DFT results

| Crystal | Space group | Method | Result |
|---|---|---|---|
| D019 Ir₃W | - | r2SCAN meta-GGA | magnetic moment 0.00 μB/atom |
| O₂RbSc | #194 | r2SCAN meta-GGA | volumetric mass density 4.61 g/cc; energy relative to competing phases -27 meV per atom; atomisation energy per atom 5.55 eV/atom |